First-principles data

- pseudomorphic Si0.5Ge0.5/Si(001), Ge atom (bonded to 3 Si at 2.41 to 2.43 Å; 2.1 Å from the defect's centre; 1.9 Å into the Si0.5Ge0.5 from the interface) at a Si vacancy (charge -2; 0.7 Å into the Si0.5Ge0.5 from the interface) in a stack: r2SCAN ΔSCF on HSE06 geometries (remark: atoms' shifts narrowly missed their lab check; one small model of the interface) Ge 2p core-level shift relative to the mean binding energy inside defect-free Si0.5Ge0.5 -1.27 eV
- cubic Y2O3 (#206), germanium–germanium defect pair (GeY–GeY), charge +2, on the Y site with 6 O at 2.25 to 2.33 Å, atom: Ge with 4 O at 1.79 to 1.82 Å, part of the defect: HSE06 ΔSCF on r2SCAN geometries (remark: such values missed their lab check) ΔE_B(Ge 2p) relative to Ge_Y (q = +1) 0.08 eV
- Ge, fluorine–vacancy defect pair (F_i–V_Ge), at the measured lattice, charge -3, atom: Ge with 4 Ge at 2.47 to 3.07 Å and 1 F at 2.67 Å, 2.0 Å from the defect: r2SCAN ΔSCF (remark: such values missed their lab check; one k-point can split like atoms by about 0.3 eV) Ge 2p BE shift vs. pristine crystal -1.28 eV, initial-state contribution to the Ge 2p core-level shift relative to the perfect crystal -1.25 eV, final-state term of the Ge 2p CLS (referenced to the defect-free bulk) -0.03 eV
- hexagonal GeO2, vacancy–vacancy defect pair (VO–VGe), charge -2, atom: Ge with 4 O at 1.68 to 1.81 Å, 3.0 Å from the defect: r2SCAN ΔSCF (remark: such values missed their lab check; an unsure alignment) Ge 2p BE shift vs. pristine crystal -2.02 eV, initial-state contribution to the Ge 2p core-level shift relative to the perfect crystal -1.97 eV
- GeO2-on-germanium system with (001) substrate orientation, Ge atom (bonded to 4 O at 1.71 to 1.85 Å; 2.3 Å from the defect's centre; 3.3 Å into the amorphous GeO2 from the interface) at interstitial H (charge +1; 1.7 Å into the amorphous GeO2 from the interface) in a stack: r2SCAN ΔSCF on HSE06 geometries (remark: atoms' shifts narrowly missed their lab check; one small model of the interface) E_B(Ge 2p, with defect) − E_B(Ge 2p, same atom without defect) 0.91 eV
- α-Al2O3 (R-3c), Ge on Al's site next to Hf on Al's site, charge -2, atom: Ge with 3 O at 2.04 Å and 1 Al at 2.46 Å, part of the defect: r2SCAN ΔSCF (remark: such values missed their lab check) ΔE_B(Ge 2p) relative to Ge_Al (q = +1) -5.05 eV, initial-state component of the Ge 2p XPS chemical shift, referenced to germanium substituting for aluminum in the +1 charge state -4.36 eV, core-hole screening contribution to the Ge 2p binding-energy shift with respect to substitutional Ge_Al with charge +1 -0.69 eV
- AlN, lithium–germanium defect pair (LiAl–GeAl), charge -1, atom: Ge with 4 N at 1.82 to 1.90 Å, part of the defect: r2SCAN ΔSCF (remark: such values missed their lab check) ΔE_B(Ge 2p) relative to Ge_Al (q = +1) -1.18 eV, initial-state component of the Ge 2p XPS chemical shift, referenced to germanium substituting for aluminum in the +1 charge state -1.18 eV, core-hole screening contribution to the Ge 2p binding-energy shift with respect to substitutional Ge_Al with charge +1 0.00 eV
- hexagonal La2O3 (P-3m1), Ge on La's site next to Zr on La's site, charge -2, atom: Ge with 3 O at 1.99 to 2.58 Å and 1 La at 3.19 Å, part of the defect: r2SCAN ΔSCF (remark: such values missed their lab check) ΔE_B(Ge 2p) relative to Ge_La (q = +1) -2.77 eV, initial-state component of the Ge 2p XPS chemical shift, referenced to germanium substituting for lanthanum in the +1 charge state -1.89 eV, core-hole screening contribution to the Ge 2p binding-energy shift with respect to substitutional Ge_La with charge +1 -0.88 eV